When the (1 0 0) SrMgAu5 surface in I-4m2, no. 119 (10.7 Å film) is calculated with HSE06, the electronic DOS in a window of about ±0.2 eV centered on the Fermi energy is 0.324 states/eV per atom. We ran r2SCAN on a Gd dopant on a La site (12-fold site) in La3Cu in P4/mmm, no. 123 (1 in 24) and found that its electronic DOS in a window of about ±0.4 eV centered on the Fermi energy is 1.234 states/eV per atom, its spin polarization near EF is 0.18 %, its net spin magnetic moment per cell is 8.955 μ_B and its highest spin magnetic moment among all atomic sites is 8.197 μ_B. When the (0 1 0) Cd5ZnO6 surface in C2/m, no. 12 (14.7 Å film) is calculated with r2SCAN, the vacuum work function is 4.72 eV. When SrPd3Au2 in P6/mmm, no. 191 is calculated with PBEsol+DMFT, the max. long-lived d moment (PM state) is 0.031 μ_B and the instantaneous d-shell moment (maximum over sites) is 0.576 μ_B. When Zn substituting for In in Zr4InN2 in Cmcm (1 in 4) is calculated with r2SCAN, the substitution energy E_sub is -0.24 eV. When the (11-20) Ga2Al2P3As surface in P3m1, no. 156 (5.8 Å film) is calculated with HISS+SOC, the conduction band minimum below the vacuum level is 4.29 eV. We ran PET-OMAD-S (machine-learned potential) on an Ag dopant on an Au site in Sr2AuGe3 in Fmmm, no. 69 (1 in 4) and found that its substitution energy E_sub is 0.67 eV. We ran PBEsol on the (1 1 0) HfTiCu surface in P4/nmm, no. 129 (6.5 Å film) and found that its computed E_gap is 0.00 eV. We ran r2SCAN on a (100) film of Fe4Pd4Ni5 (about 9 Å thick (on the ordered crystal's own axes), with Co for the outermost Fe) and found that its vacuum work function is 4.59 eV. When an As dopant on a C site in RbAgC2 in P4/mmm, no. 123 (1 in 16) is calculated with MACE-MPA-0 (machine-learned potential), the substitution energy E_sub is 1.11 eV. When a neutral S monovacancy (5-fold site) in Sn2Ge3S2Se3 in Cm, no. 8 (50-atom cell) is calculated with PBEsol, the mean outward relaxation of the nearest neighbours around the defect is -0.137 Å and the maximum change in position of a host atom is 0.280 Å. We ran r2SCAN+D3(BJ)-ATM+SOC on a Lu dopant on a Pd site in pyrite-type palladium diselenide (1 in 8) (remark: doubtful: it includes the strain energy of another functional's geometry) and found that its substitution energy E_sub is -2.69 eV. When the (11-20) surface of RbHS in R3m (7.7 Å film) is calculated with HSE06, the computed E_gap is 3.78 eV. When Mn2FeGa in Fm-3m, no. 225 is calculated with r2SCAN, the electronic DOS in a window of about ±0.4 eV centered on the Fermi energy is 0.712 states/eV per atom, the spin polarization near EF is -7.77 % and the highest spin magnetic moment among all atomic sites is 3.283 μ_B. We ran r2SCAN on an As dopant on a S site (site 2 of 3) in Cu2ZnSnS3Se in P1, no. 1 (1 in 12) and found that its substitution energy E_sub is 1.44 eV. When Ba2CoSi2O7 in P-421m is calculated with vdW-DF2, the highest spin magnetic moment among all atomic sites is 2.551 μ_B. When the (101) surface of Zr4CoGa in P4/mcc (4.1 Å film) is calculated with HSE06, the computed E_gap is 0.00 eV. We ran PBEsol on a neutral Mo-on-Zn antisite in MoPd6Zn in P4/mmm, no. 123 (32-atom cell, from the pure elements) and found that its defect formation enthalpy ΔHf is 2.11 eV. We ran AM05 on a W dopant on a Sn site in rock-salt tin selenide (1 in 16) (remark: doubtful: it includes the strain energy of another functional's geometry) and found that its substitution energy E_sub is 3.49 eV. When a Mo dopant on a Nb site in NbS (niobium monosulfide) in P3m1, no. 156 (1 in 18) is calculated with HSE06, the substitution energy E_sub is 1.60 eV. We ran r2SCAN on the (1 0 0) Pb5SSe2Te2 surface in Immm, no. 71 (8.8 Å film) and found that its conduction band minimum below the vacuum level is 3.67 eV. When the (100) surface of Co2Ge3O8 in C2/m (14.3 Å film) is calculated with PBEsol, the highest spin magnetic moment among all atomic sites is 2.492 μ_B. When the (0 1 0) ordered CdSe0.5Te0.5 surface in Cm, no. 8 (8.9 Å film) is calculated with PBEsol, the ionization energy is 5.52 eV. We ran PBEsol on the (1 0 0) SrRh2Sn2 surface in P4/nmm, no. 129 (9.0 Å film) and found that its vacuum work function is 3.87 eV.